| Compound | Space group | Case | Functional | Remark | Result |
|---|---|---|---|---|---|
| Al1 Ga4 Pd1 | I4/mcm | Ni_Pd defect, 1-in-4 replacement | r²SCAN | - | lattice parameter along the a axis 6.352 angstrom; length of lattice vector c 9.836 angstrom; ⟨dNN⟩ (dopant site, 10-fold coordination) 2.561 angstrom; per-atom volume change ΔV/V0 -1.898 % |
| Ag1 Au1 Ba1 Mg1 | R3m | - | optB86b-vdW | doubtful: it includes the strain energy of another functional's geometry | ΔHf -0.48 eV/atom |
| Ni3Cu4 | C2/m | (001) surface, 10.4 Å film | r²SCAN | - | mean nearest-neighbor separation 2.384 angstrom; film thickness t from the outermost nuclear positions 9.752 angstrom; shortest interatomic distance 2.342 angstrom |
| As7 Gd2 Ni12 | P-6 | Ba_Gd defect (18-fold site), 1-in-4 replacement | r²SCAN | - | ΔE_sub 2.08 eV |
| Ge2 Ru1 V5 | P-4m2 | Fe_Ru defect, 1-in-4 replacement | r²SCAN | - | lattice parameter along the a axis 4.698 angstrom; length of lattice vector c 4.734 angstrom; ⟨dNN⟩ (dopant site, 14-fold coordination) 2.723 angstrom; per-atom volume change ΔV/V0 -0.852 % |
| La2Pd3AuP4 | C222 | - | r²SCAN | - | average DOS within approximately ±0.4 eV of the Fermi level 0.328 states/eV per atom |
| hcp Au | - | - | OFR2 | - | average DOS within approximately ±0.2 eV of the Fermi level 0.298 states/eV per atom; average band velocity magnitude at EF 12.65 10⁵ m/s |
| Ba3 Sr1 | P-6m2 | Cs_Ba defect (next to 12 Ba), 1-in-27 replacement | WC | doubtful: it includes the strain energy of another functional's geometry | ΔE_sub 0.39 eV |
| Au6 Bi1 In3 Sb2 | Cm | - | r²SCAN | - | average bond length from Sb to its 7 closest atoms 2.950 angstrom; average bond length from Bi to its 7 closest atoms 3.028 angstrom |
| La1 Lu1 O3 (11-20) surface | P3m1 | thickness t = 7.5 Å | r²SCAN | - | specific surface energy 1.16 J/m2 |
| Sc1 Si1 Zr1 | P4/nmm | - | PBEsol | - | ΔHf -0.67 eV/atom |
| Co3 Mn4 Ni1 (100) surface | I4/mmm | thickness t = 8.0 Å | r²SCAN | - | specific surface energy 2.35 J/m2 |
| Al3 Co1 Cu2 Sc2 Zr1 | Amm2 | neutral Cu_Sc defect, 36-atom supercell | r²SCAN | - | mean radial displacement of the defect's first coordination shell (positive outward) -0.045 angstrom; largest host-atom relaxation distance 0.141 angstrom |
| Ge1 Ni4 Sb3 Y2 | P-4m2 | - | r²SCAN | - | average DOS within approximately ±0.4 eV of the Fermi level 0.461 states/eV per atom |
| BaBi4O6Br2 | I4/mmm | neutral O interstitial, 26-atom cell | HISS | - | average DOS within approximately ±0.4 eV of the Fermi level 0.013 states/eV per atom |
| Ag1 Cu1 Si2 Sr1 | I-4m2 | Zn_Si defect, 1-in-10 replacement | HSE06 | - | average DOS within approximately ±0.4 eV of the Fermi level 0.281 states/eV per atom |
| Sc5PtAu4 | P4/mmm | - | SG4 | doubtful: it includes the strain energy of another functional's geometry | ΔHf -0.86 eV/atom |
| Ga1 La2 Te1 | R-3m | - | r²SCAN | - | average DOS within approximately ±0.2 eV of the Fermi level 0.610 states/eV per atom; average band velocity magnitude at EF 3.677 10⁵ m/s |
| Al3 As8 Ga2 In3 | Cm | S_As defect (site 4 of 8), 1-in-24 replacement | r2SCAN+SOC | doubtful: it includes the strain energy of another functional's geometry | ΔE_sub 0.37 eV |
| O′3-type Na3SbCo2O6 (010) surface | - | thickness t = 4.5 Å | HISS | - | magnetization M 0.50 Bohr magnetons per atom |
| Mg3Y2Cu | P63/mmc | - | optB86b-vdW | - | average DOS within approximately ±0.4 eV of the Fermi level 1.049 states/eV per atom |
| Pd4Ag2Cu3 | C2/m | neutral H interstitial, 36-atom cell | HSE06 | - | average DOS within approximately ±0.4 eV of the Fermi level 0.230 states/eV per atom |
| Ag3 Ca4 Rh1 | R-3m | - | HSE06 | - | average DOS within approximately ±0.2 eV of the Fermi level 0.349 states/eV per atom |
| La2 Pd5 Zn2 | P4/mmm | neutral V_Zn defect, 36-atom supercell | HSEsol | - | average DOS within approximately ±0.4 eV of the Fermi level 0.365 states/eV per atom |
| Ag1 Au1 Sc1 (110) surface | P4/mmm | thickness t = 7.4 Å | r²SCAN | - | mean nearest-neighbor separation 2.850 angstrom; film thickness t from the outermost nuclear positions 5.129 angstrom; shortest interatomic distance 2.817 angstrom |
| Cs2LuAgCl6 | Fm-3m | neutral Cs-on-Ag antisite, 40-atom cell, from the pure elements | MS0 | doubtful: it includes the strain energy of another functional's geometry | defect formation energy -1.83 eV |
| F1 In1 S4 Sb2 | - | 2D sheet | HISS | - | theoretical largest Eg near the Fermi energy 2.879 eV; theoretical HOMO-LUMO gap 2.879 eV |
| Cd2 N27 Sc25 | R-3m | large pair separation | HSE06 | - | average DOS within approximately ±0.4 eV of the Fermi level 0.189 states/eV per atom |
| Mg3ZnO4 | Imm2 | (100) surface, 5.2 Å film | r²SCAN | - | ionization energy 5.29 eV |
| Ba1 Ga2 Ir1 Pt1 (100) surface | P4/nmm | thickness t = 8.7 Å | PET-OMat-S (machine-learned potential) | - | specific surface energy 0.87 J/m2 |
| Ge1 Se3 Sn2 (11-20) surface | P3m1 | thickness t = 4.1 Å | HISS | - | theoretical electronic band gap 1.75 eV |
| CsLiCdTe2 | I-4m2 | - | PET-OMat-S (machine-learned potential) | - | volume per atom 35.3 Å³ per atom |